DFT results

crystal & space group & system & functional & remark & result \\
\hline
trigonal Sn6GeSi5 & #156 & - & LDA & doubtful: it includes the strain energy of another functional's geometry & E_form 0.15 eV atom⁻¹ \\
LiBeP & P63/mmc & - & MACE-MPA-0 (machine-learned potential) & - & elastic stiffness c44 23.63 GPa; ν_VRH 0.242; vL (polycrystal) 8.204 km/s; vt (polycrystal) 4.787 km/s; elastic Debye temperature θD 646.6 K \\
monoclinic GaB5N3P3 & #8 & - & PBEsol & - & density of states N(E) averaged over approximately EF ± 0.4 eV 0.142 states/eV per atom \\
trigonal RbCrTeO6 & #149 & at 5 GPa & HSE06 & - & a 5.047 Å; c 5.861 Å; volumetric mass density 4.638 g/cm3; average nearest-neighbor distance ⟨dNN⟩ 1.952 Å \\